At the RPBE//rev-vdW-DF2 level, the surface dissociation step CN(ad) → C(ad) + N(ad) on Al3Sc(111), Al/Sc termination (remark: not checked against measurements; the surface itself rearranges; an adsorbed atom has sunk below the surface) shows a reaction energy (each species adsorbed separately) of -0.79 eV.
At the r2SCAN+rVV10//rev-vdW-DF2 level, the reaction Al(N(CH3)2)2(CH3O)* → Al(N(CH3)2)(CH3O)* + N(CH3)2* on Al-terminated Al3Ta(110) (remark: the same calculation in rev-vdW-DF2 missed its lab check) shows an activation barrier from the adsorbed reactant of 1.01 eV and an energy of the transition state relative to the gas-phase reactant of -2.66 eV.
At the r2SCAN meta-GGA level, H on O's site in a stack of monoclinic ZrO2(010) between TiN(001) electrodes with 5.5 more O per nm² (10.0 Å from the electrode's outer plane at interface 1, in the monoclinic ZrO2, at a site bonded to 3 Zr, 9.2×10¹³ per cm²) (remark: one site in one model; not checked against measurements) shows a formation energy at the electrode's Fermi level (against H2 molecules and O2 molecules) of 4.63 eV.
According to r2SCAN on r2SCAN+rVV10 geometries, an O atom (in ClMoO2; bonded to Mo; one of 2 alike) of the adsorbed product of the step O-H* + MoO2Cl2 → O-MoO2Cl* + HCl on OH/H-terminated Si(100)-(2×1) (one of each per dimer, all OH on the same side of the dimer row) (coverage 0.85 × 10¹⁴ cm⁻²) (remark: the product may have lower forms; less sure, as electrons probably drifted into a level that the hole pulls down) has a Bader charge of O (with the core hole, counting its charge) of -0.53 e and an adsorbate's gain of Bader electrons with the core hole (which overstates the charge transfer) of 0.49.
At the CCSD(T)//ωB97X-D3(BJ) level, gas-phase abstraction from Al(CH3)2Cl by CH3 to form Al(CH3)2 and CH3Cl shows a reaction enthalpy at 298 K of 168.3 kJ/mol.
According to RPBE//r2SCAN+rVV10, hydroxylated monoclinic HfO2(001), with 7.6 bridging OH per nm², after adsorbing 3.8 HCl per nm² (1.05 nm² cell) has a shift of the vacuum level from the unmodified surface (against the potential deep in the slab) of 1.22 eV.
According to LDA on r2SCAN+rVV10 geometries, an isolated slab with 5 metal-atom layers built from bulk P21/c Hf0.5Zr0.5O2 in the (111) orientation (alternately stacked Hf and Zr planes, 2 F replacing one O at a coverage of 1 substitution(s) per 49 Å² cell on each face) (remark: not checked against measurements) has a surface energy (mean of both faces, relative to the crystal and free HF and H2O at 0 K) of 0.79 J/m², an energy relative to the bulk monoclinic (P21/c) phase and free HF and H2O at 0 K of 242.1 meV per cation, an energy change from the bare film (per O replaced by 2 F, taking up HF and giving off H2O, negative if favorable) of -2.405 eV and a magnitude of the difference between its faces' vacuum levels of 0.02 eV.
At the rev-vdW-DF2 level, the dissociation of CH3CHCH2* into CH3CCH2* and H* on N-terminated ε-TaN(10-11) (remark: not checked against measurements) shows a reaction energy (each species adsorbed separately) of -0.56 eV.